DFT results

D022 Al3Hf(112) with one adsorbed H atom per cell, 116 Å² surface cell; LAK + Boltzmann transport (remark: the same calculation in r2SCAN missed its lab check on pure metals); diffuse scattering fraction 1 - p (0 for specular scattering): 0.814; excess resistivity × film thickness per surface, thick-film limit, mean over current directions: 21.53 μΩ cm nm; thickness-normalized surface resistivity contribution, Δρ·t per surface, thick film, [11-1] current direction: 24.46 μΩ cm nm; thickness-normalized surface resistivity contribution, Δρ·t per surface, thick film, [1-10] current direction: 18.59 μΩ cm nm; effective diffuse-scattering area per defect: 11.2 Å²; rise in ρd above the clean-surface value, normalised to one defect per nm²: 2.97 μΩ cm nm
one additional F atom incorporated in an amorphous W₂N matrix, ensemble average over cells, no zero-point contribution; RPBE on rescaled r2SCAN geometries (remark: not checked against measurements; the glass itself settled at a site, which makes this unsure; a most stable site has a host atom moved to another place, and a lower one may have been missed; a cell of the glass isn't fully settled; a learned potential made the glass); solution energy per atom at the energetically most favourable site, relative to F₂(g): -2.37 eV
wurtzite AlN with Mg on 8.33% of the cation sites and Ti on 8.33% of the cation sites, (0001) film at 0% biaxial strain, one quasi-random Al40Mg4Ti4N48 cell, lowest unconstrained path found for polarization reversal in 48 formula units; HSE06 on r2SCAN+rVV10 geometries (remark: not checked against measurements); ferroelectric switching energy barrier: 76.2 meV per formula unit
HCO on CO-precovered Rh(111) (9.9 CO/nm²), slab cell with a surface area of 1.01 nm²; rev-vdW-DF2; net atoms-in-molecules (AIM) charge of the adsorbate: -0.25 e; work function change upon adsorption, ΔΦ: -0.20 eV; maximum harmonic vibrational wavenumber of the adsorbate: 2897 cm-1
cubic indium monophosphide (F-43m), Sb substituting for P (Sb_P), electrically neutral, 1x10^20 defects/cc; HSE06 (partly with r2SCAN force constants) + T-matrix and Boltzmann transport (remark: the same calculation in r2SCAN missed its lab check); lattice thermal conductivity κL at 300 K in the mass-only approximation for defect scattering: 37.0 W/(m·K); κL (300 K, defect IFC perturbation only): 52.2 W/(m·K)
bare tungsten(110), MoO2Cl2 adsorbed on a full inhibitor layer of dichlorodimethylsilane (bound by SiMe2Cl2 → SiC2H6* + 2 Cl*; 2.0 per nm²), in-plane cell area 1.48 nm²; r2SCAN+rVV10 (remark: the inhibitors move aside, over an unknown barrier); nearest-neighbor distance from the molecule's Mo to surface W: 2.68 Å; nearest-neighbor distance from the molecule's O to surface W: 1.95 Å; precursor Mo height above the top non-hydrogen atom of the undisturbed layer: -1.6 Å; q_Bader of the adsorbed molecule: -1.60 e
Ta(NtBu)(NEt2)3 adsorbed on β-Si3N4(0001) with 6.0 F and 6.0 NH per nm², coverage 0.67 × 10¹⁴ cm⁻², molecular state; r2SCAN+rVV10 (remark: not checked against measurements); adsorbate binding energy Eb (more negative = stronger binding): -0.93 eV
decomposition CH₂OH* → HCHO* + H* over Ni-terminated δ-Ni₂Si(100), indexed with b < a < c; harmonic transition-state theory on rev-vdW-DF2 (remark: this method missed its lab check on barriers); log10 of the forward rate constant in s⁻¹ at 200 °C: 7.3; log10 of the forward rate constant in s⁻¹ at 300 °C: 8.3; log10 of the forward rate constant in s⁻¹ at 400 °C: 9.0; lg(k_rev/s⁻¹) at 300 °C, site-normalised, unit coverages: 6.1